Calculations on an In atom (with a share of the trapped electrons; neighbours O at 2.10, 2.12 and 2.15 Å; nearest metal Ga at 3.12 Å; 1.69 Å from the defect) at an O vacancy (charge 0; the missing O was bonded to 3 In and 1 Ga; nearest metals In at 1.7 Å, In at 2.2 Å, Ga at 2.2 Å, In at 2.3 Å and Ga at 3.5 Å) in amorphous InGaZnO4 with r2SCAN ΔSCF (remark: not checked against measurements; a learned potential made the glass; it may ionize in a larger cell) yield an In 3d BE shift vs. mean In BE of the defect-free film of -0.80 eV.